Calculated properties

NaAg3HfTe4 (P-43m)
functional: r2SCAN
lowest optical-branch frequency at the BZ center (negative for an imaginary mode): 31.94 cm^-1

Mg2MoO4 (C2/c, #15)
functional: PET-OMat-S+D3(BJ) (machine-learned potential)
lowest optical-branch frequency at the BZ center (negative for an imaginary mode): 140.8 cm^-1

CdPdSr2 (P4/mmm, #123)
functional: vdW-DF2
lowest optical-branch frequency at the BZ center (negative for an imaginary mode): 56.87 cm^-1

ordered Ba0.25Sr0.5Ca0.25MgCoGe2 (I4/mmm, #139)
functional: MACE-MPA-0 (machine-learned potential)
lowest optical-branch frequency at the BZ center (negative for an imaginary mode): -101.9 cm^-1

AgCo3Ni2Ta2 (Cmmm, #65)
functional: PBEsol
lowest optical-branch frequency at the BZ center (negative for an imaginary mode): 105.9 cm^-1

AuCu2Pd6Sn3 (Pmmm, #47), ε_biax = -2.25% in the (010) plane, all other strains zero
functional: SevenNet-0 (machine-learned potential)
lowest optical-branch frequency at the BZ center (negative for an imaginary mode): 30.60 cm^-1

C3H6N6O5 (P21/c, #14), at 3 GPa
functional: r²SCAN+D3(BJ)
lowest optical-branch frequency at the BZ center (negative for an imaginary mode): 42.17 cm^-1

Al6IrMo4Rh (P-3m1, #164)
functional: PET-OMAD-S (machine-learned potential)
lowest optical-branch frequency at the BZ center (negative for an imaginary mode): 82.16 cm^-1

AgBaMg2Si (I4mm, #107)
functional: PET-OMAD-S (machine-learned potential)
lowest optical-branch frequency at the BZ center (negative for an imaginary mode): 89.07 cm^-1

LaZnPS (R-3m)
functional: PBEsol
lowest optical-branch frequency at the BZ center (negative for an imaginary mode): 56.96 cm^-1

LuZn4 (I4/mmm)
functional: PBEsol
lowest optical-branch frequency at the BZ center (negative for an imaginary mode): 47.04 cm^-1

ordered Hg0.5Cd0.5Se0.5Te0.5 (R3m, #160)
functional: r2SCAN
lowest optical-branch frequency at the BZ center (negative for an imaginary mode): 21.97 cm^-1

C5H12Cl2N4OZn (P-1, #2), at 3 GPa
functional: rVV10
lowest optical-branch frequency at the BZ center (negative for an imaginary mode): 45.65 cm^-1

CdAl2SnO6 (P-3m1)
functional: MACE-MPA-0+D3(BJ) (machine-learned potential)
lowest optical-branch frequency at the BZ center (negative for an imaginary mode): 64.05 cm^-1

H6LuRh (R-3m, #166)
functional: PBEsol
lowest optical-branch frequency at the BZ center (negative for an imaginary mode): 61.81 cm^-1

CrCs2H6Li (P-3m1, #164)
functional: WC
lowest optical-branch frequency at the BZ center (negative for an imaginary mode): 43.08 cm^-1

Mn2O5Sr3 (Immm, #71)
functional: MACE-MPA-0 (machine-learned potential)
lowest optical-branch frequency at the BZ center (negative for an imaginary mode): 15.26 cm^-1

La6LuSe8 (Fm-3m)
functional: PET-OMat-S (machine-learned potential)
lowest optical-branch frequency at the BZ center (negative for an imaginary mode): 61.98 cm^-1

Al4P2AsSb (P3m1)
functional: PET-OMat-S (machine-learned potential)
lowest optical-branch frequency at the BZ center (negative for an imaginary mode): 50.95 cm^-1

NaHg2GaS4 (I-42m)
functional: PBEsol
lowest optical-branch frequency at the BZ center (negative for an imaginary mode): 23.55 cm^-1

Mn4PdSc5 (P4/mmm, #123)
functional: MACE-MPA-0 (machine-learned potential)
lowest optical-branch frequency at the BZ center (negative for an imaginary mode): 57.04 cm^-1

MoPdTi2 (P4/mmm, #123)
functional: EAM (force field)
lowest optical-branch frequency at the BZ center (negative for an imaginary mode): 136.2 cm^-1

Cd3S2Se4Zn3 (P3m1, #156)
functional: PBEsol
lowest optical-branch frequency at the BZ center (negative for an imaginary mode): 23.02 cm^-1

C2CrSc (P4/nmm, #129)
functional: PBEsol
lowest optical-branch frequency at the BZ center (negative for an imaginary mode): 109.6 cm^-1